First-principles data

## fluorite-type NbH2 in Fm-3m
r2SCAN+rVV10 results
density: 6.75 g/cm³
energy above competing phases: -34 meV/atom
cohesive energy: 4.10 eV/atom
states at Fermi level: 0.31 per eV per atom
lab value: cohesive energy 4.13 eV per atom

## GaAs, doped with 10^18.5 cm⁻³ Zn, grown at 900 °C with anion share 1
r2SCAN results
log10 of the holes per cm³: 18.49
supersaturation: -0.892 eV

## AuTa2 in Cmme, (001)-oriented surface
DFT (r2SCAN) results
surface energy: 1.08 J/m²

## InPt2La2Ge2Sb in Immm
DFT (r2SCAN) results
volume: 23.0 Å³ per atom